Simulation summary

At the PBEsol level, rutile-structured TiO2 with Al-for-Ti and F-for-O substitutions (1 and 1, respectively, per 8-f.u. supercell) ((001) film, biaxial strain η = 0%, minimum-energy configuration among those sampled, Cm space group, ideal rutile coordinates with a ≤ b, single domain, strain-clamped, at 0 K) (remark: the same calculation in r2SCAN+rVV10 missed its lab check; the cell is polar, so this may be a frozen ferroelectric's response; undoped rutile TiO2 comes out much too soft) shows a permittivity between fields of ±1 MV/cm (normal to the film) of 144, a polarization induced by 1 MV/cm (normal to the film, in the stiffer sense) of 11.82 μC/cm² and an energy density stored at 1 MV/cm (normal to the film, in the stiffer sense) of 5.36 J/cm³. At the r²SCAN+rVV10 with PBEsol's Born charges and ε∞ level, Hf-substituted rutile TiO2 (1 Hf_Ti per 16-f.u. cell) (stress-free, space group Fmmm, the ideal rutile cell's axes a ≤ b, single domain at 0 K and fixed strain) (remark: this method missed its lab check; functionals disagree on whether it's polar; undoped rutile TiO2 comes out much too soft) shows a permittivity between fields of ±1 MV/cm (along b) of 227, a polarization induced by 1 MV/cm (along b) of 19.98 μC/cm² and an energy density stored at 1 MV/cm (along b) of 7.45 J/cm³. According to LDA, the perovskite compound BaTiO3 ((001) epilayer, biaxial strain 0%, SG R3m, pseudocubic a ≤ b, single domain, T = 0 K, const. strain) (remark: the same calculation in r2SCAN+rVV10 missed its lab check; seems to include a switch that may be irreversible; the cell is polar, so this may be a frozen ferroelectric's response) has a permittivity between fields of ±1 MV/cm (normal to the film) of 260, a polarization induced by 1 MV/cm (normal to the film, in the stiffer sense) of 5.76 μC/cm² and an energy density stored at 1 MV/cm (normal to the film, in the stiffer sense) of 2.59 J/cm³. According to LDA, an anatase TiO2 supercell of 8 formula units with 2 Sb substituting for Ti and 2 N for O (lowest arrangement found, stress-free, space group Pmm2, the ideal anatase cell's axes a ≤ b, single domain at 0 K and fixed strain) (remark: the same calculation in r2SCAN+rVV10 missed its lab check; functionals disagree on whether it's polar; the cell is polar, so this may be a frozen ferroelectric's response) has a permittivity between fields of ±1 MV/cm (along b) of 60.0, a polarization induced by 1 MV/cm (along b) of 5.22 μC/cm² and an energy density stored at 1 MV/cm (along b) of 2.41 J/cm³. At the LDA level, Zr-doped BaTiO3 perovskite (7 Zr replacing Ti per 8 f.u.) (single SQS realization, relaxed to zero stress then held at constant strain, R-3 symmetry, a ≤ b ≤ c in the pseudocubic frame, monodomain state at 0 K) (remark: not checked against measurements; functionals disagree on whether it's polar) shows a permittivity between fields of ±1 MV/cm (along a) of 93.2, a polarization induced by 1 MV/cm (along a) of 8.16 μC/cm² and an energy density stored at 1 MV/cm (along a) of 3.20 J/cm³. At the r²SCAN+rVV10 with PBEsol's Born charges and ε∞ level, Al-doped rutile TiO2 with 1 Al replacing Ti and 1 interstitial H per 8 formula units (pseudomorphic (101) film on RuO2, lowest-energy arrangement identified, space group P1, parent rutile axes, single-domain constant-strain response at 0 K) (remark: this method missed its lab check; for one orientation of the dopants; undoped rutile TiO2 comes out much too soft) shows a permittivity between fields of ±1 MV/cm (normal to the film) of 118, a polarization induced by 1 MV/cm (normal to the film, in the stiffer sense) of 9.44 μC/cm² and an energy density stored at 1 MV/cm (normal to the film, in the stiffer sense) of 4.55 J/cm³. According to r²SCAN+rVV10 with PBEsol's Born charges and ε∞, Zr-substituted rutile TiO2 (5 Zr_Ti per 8-f.u. cell) (one quasi-random cell, stress-free, space group Imm2, the ideal rutile cell's axes a ≤ b, single domain at 0 K and fixed strain) (remark: this method missed its lab check; the cell is polar, so this may be a frozen ferroelectric's response; undoped rutile TiO2 comes out much too soft) has a permittivity between fields of ±1 MV/cm (along c) of 55.3, a polarization induced by 1 MV/cm (along c) of 4.80 μC/cm² and an energy density stored at 1 MV/cm (along c) of 2.39 J/cm³. According to PBEsol, TiO2 in its rutile form ((110) film strained 50% of the way to the lattice of MoO2, space group Imma, the ideal rutile cell's axes a ≤ b, single domain at 0 K and fixed strain) (remark: the same calculation in r2SCAN+rVV10 missed its lab check; undoped rutile TiO2 comes out much too soft) has a permittivity between fields of ±1 MV/cm (normal to the film) of 114, a polarization induced by 1 MV/cm (normal to the film) of 10.01 μC/cm² and an energy density stored at 1 MV/cm (normal to the film) of 4.76 J/cm³. According to LDA, perovskite SrTiO3 with 2 substitutional Y_Ti and 1 V_O in 8 formula units (lowest-energy config. found, stress = 0, SG P1, pseudocubic a ≤ b ≤ c, single domain, 0 K, const. strain) (remark: the same calculation in r2SCAN+rVV10 missed its lab check; the cell is polar, so this may be a frozen ferroelectric's response; omits the quantum motion that keeps real SrTiO3 non-polar) has a permittivity between fields of ±1 MV/cm (along a) of 50.6, a polarization induced by 1 MV/cm (along a, in the stiffer sense) of 3.28 μC/cm², an energy density stored at 1 MV/cm (along a, in the stiffer sense) of 1.59 J/cm³, a polarization induced by 1 MV/cm (along a, in the softer sense) of 5.51 μC/cm² and an energy density stored at 1 MV/cm (along a, in the softer sense) of 3.30 J/cm³. At the PBEsol level, In-doped rutile TiO2 with 1 In replacing Ti and 1 interstitial Li per 8 formula units (lowest-energy arrangement identified, unstressed, P1, a ≤ b in the ideal rutile setting, single-domain constant-strain response at 0 K) (remark: the same calculation in r2SCAN+rVV10 missed its lab check; functionals disagree on how polar it is; the cell is polar, so this may be a frozen ferroelectric's response; undoped rutile TiO2 comes out much too soft) shows a permittivity between fields of ±1 MV/cm (along c) of 91.3, a polarization induced by 1 MV/cm (along c, in the stiffer sense) of 7.40 μC/cm², an energy density stored at 1 MV/cm (along c, in the stiffer sense) of 3.61 J/cm³, a polarization induced by 1 MV/cm (along c, in the softer sense) of 8.59 μC/cm² and an energy density stored at 1 MV/cm (along c, in the softer sense) of 4.41 J/cm³. At the LDA level, Be-substituted rutile TiO2 (8-f.u. supercell, 1 Be_Ti, 1 oxygen vacancy) (lowest-energy arrangement identified, unstressed, P1, a ≤ b in the ideal rutile setting, single-domain constant-strain response at 0 K) (remark: the same calculation in r2SCAN+rVV10 missed its lab check; the cell is polar, so this may be a frozen ferroelectric's response; undoped rutile TiO2 comes out much too soft) shows a permittivity between fields of ±1 MV/cm (along c) of 51.4, a polarization induced by 1 MV/cm (along c, in the stiffer sense) of 4.44 μC/cm², an energy density stored at 1 MV/cm (along c, in the stiffer sense) of 2.20 J/cm³, a polarization induced by 1 MV/cm (along c, in the softer sense) of 4.49 μC/cm² and an energy density stored at 1 MV/cm (along c, in the softer sense) of 2.23 J/cm³. At the r²SCAN+rVV10 with PBEsol's Born charges and ε∞ level, Ruddlesden-Popper Sr2TiO4 with 1 Ti replaced by Hf per 4 formula units (stress-free, space group P4/m, the ideal Ruddlesden-Popper cell's axes a ≤ b, single domain at 0 K and fixed strain) (remark: this method missed its lab check) shows a permittivity between fields of ±1 MV/cm (along b) of 70.3, a polarization induced by 1 MV/cm (along b) of 6.14 μC/cm² and an energy density stored at 1 MV/cm (along b) of 2.84 J/cm³.